DFT results

* Co5Pt2Cu (P3m1), +0.5% biaxial strain in the (0001) plane: DFT (PBEsol) (remark: doubtful) total energy per atom referenced to zero strain 0.949 meV atom⁻¹
* monoclinic NiPdSi2 (P21): DFT (PBE) computed energy band gap 0.00 eV
* tetragonal Ba2FeTaO6 (barium iron tantalate) (P4/mmm): DFT (PBEsol) cell volume per atom 13.3 Å^3/atom
* Ta2Se8I (I422), +1.6% biaxial strain in the (001) plane, other dimensions held: DFT (PBEsol) total energy per atom referenced to zero strain 2.285 meV atom⁻¹, average of the two in-plane principal stresses (tension taken as positive) 0.812 GPa
* orthorhombic AlInPAs (Pmm2), on the lattice of InAlPSb: revPBE+D3(BJ) computed direct band gap 0.519 eV
* trigonal ordered Mg0.5Zn0.5Se (P3m1): PBE+D3(BJ) enthalpy of formation -0.93 eV atom⁻¹
* tetragonal Ga2NaLi2 (I4/mmm): PET-OMAD-S (machine-learned potential) incompressibility 24 GPa
* tetragonal NbTiSr2O6 (P4/mmm), +2.4% biaxial strain in the (100) plane, other dimensions held: DFT (r2SCAN) average nearest-neighbor distance 2.176 angstrom, shortest center-to-vertex distance in the Ti coordination polyhedron 2.009 angstrom, longest Ti bond length in the first coordination shell 2.043 angstrom
* Bi4Sb2STe8 (C2/m): hybrid DFT (HSE06) computed energy band gap 0.58 eV
* tetragonal ordered Cu2Sb0.5As0.5 (P4mm), -1% uniaxial strain along [100]: DFT (PBEsol) cell parameter along the c axis 5.966 angstrom, calculated density 8.452 g/cm3, average nearest-neighbor distance 2.507 angstrom, shortest center-to-vertex distance in the As coordination polyhedron 2.528 angstrom, longest As bond length in the first coordination shell 2.727 angstrom, avg. transverse strain εT 0.309 %
* VHfS3Se, two-dimensional crystal: rev-vdW-DF2 (remark: doubtful: it includes the strain energy of another functional's geometry) enthalpy of formation -1.13 eV atom⁻¹
* wurtzite ZnTe (P63mc): RPBE+U lowest Γ-point phonon frequency excluding acoustic modes (imaginary reported as negative) 40.42 cm^-1, average high-frequency dielectric constant 7.941; vs observed: ZnTe (sphalerite, F-43m): electronic permittivity = 7.28